Computed values

r2SCAN+rVV10 gives Rb3NbPo2Se2 (Fmm2) a ΔHf of -1.0 eV per atom.

r2SCAN meta-GGA gives Al4Rh5Co (P4/mmm) a ΔHf of -0.9 eV per atom.

r2SCAN meta-GGA gives In4Pt2La5 (Pbam) a ΔHf of -0.9 eV per atom.

r2SCAN+rVV10 gives HgMg2Rb3Cl9 (P-3m1) a ΔHf of -2.0 eV per atom.

r2SCAN meta-GGA gives Al6AuSr2Si4 (R-3m) a ΔHf of -0.4 eV per atom.

r2SCAN+rVV10 gives PtK2Te2 (Immm) a ΔHf of -0.9 eV per atom.

r2SCAN meta-GGA predicts that ScCuPbSe2S (Cmcm) has a ΔHf of -1.1 eV per atom.

r2SCAN meta-GGA gives CdNaP (Pnma) a ΔHf of -0.5 eV per atom.

r2SCAN meta-GGA gives Ni2Rh7Ir2 (P-1) a ΔHf of 0.0 eV per atom.

r2SCAN+rVV10 gives C6H16Cl4N2O4Pd (P-1) a ΔHf of -0.6 eV per atom.

r2SCAN+rVV10 predicts that C6H18CoHgN4S5Sb2 (P-1) has a ΔHf of -0.2 eV per atom.

r2SCAN meta-GGA predicts that L21 AlVFe2 has a ΔHf of -0.3 eV per atom.

r2SCAN meta-GGA gives Mn4ZrMg (F-43m) a ΔHf of 0.0 eV per atom.

r2SCAN meta-GGA gives skutterudite CoSb3 a ΔHf of -0.1 eV per atom. When it is measured, the formation enthalpy is -67 kJ/mol (skutterudite).

r2SCAN meta-GGA gives Au2Ag3Cu4 (C2/m) a ΔHf of 0.0 eV per atom.

r2SCAN meta-GGA gives SrLa2MgRu (P4/mmm) a ΔHf of -0.1 eV per atom.

r2SCAN meta-GGA predicts that IrYbSi (Pnma) has a ΔHf of -1.0 eV per atom.

r2SCAN+rVV10 gives TaIn2F8 (P-1) a ΔHf of -2.9 eV per atom.

r2SCAN meta-GGA gives Ni3MgLa2Sb4 (P-4m2) a ΔHf of -0.7 eV per atom.

r2SCAN+rVV10 predicts that Pb5SeS4 (C2/m) has a ΔHf of -0.7 eV per atom.

r2SCAN meta-GGA predicts that Pd2AgRb3F9 (P-3m1) has a ΔHf of -2.1 eV per atom.

r2SCAN meta-GGA predicts that Rh5Ni2Cr (I4/mmm) has a ΔHf of -0.1 eV per atom.

r2SCAN+rVV10 predicts that V2Se9 (C2/c) has a ΔHf of -0.5 eV per atom.

r2SCAN+rVV10 predicts that AuInSe2 (P-421m) has a ΔHf of -0.4 eV per atom.

r2SCAN+rVV10 gives Pu2LiK3S6 (C2/m) a ΔHf of -1.7 eV per atom.

r2SCAN meta-GGA gives Mg2CuZn2 (Pmmn) a ΔHf of -0.1 eV per atom.

r2SCAN meta-GGA predicts that ZnNi9Si2 (P4/mmm) has a ΔHf of -0.3 eV per atom.

r2SCAN+rVV10 predicts that CaSb2F12 (C2) has a ΔHf of -2.9 eV per atom.

r2SCAN+rVV10 gives Hg3TeS2F6 (P-3m1) a ΔHf of -1.4 eV per atom.

r2SCAN meta-GGA gives Al3Rh2 (I4/mmm) a ΔHf of -0.9 eV per atom.

r2SCAN+rVV10 predicts that MgBa2Br6 (P21/c) has a ΔHf of -2.3 eV per atom.

r2SCAN meta-GGA gives InZnLa6 (I4/mmm) a ΔHf of -0.3 eV per atom.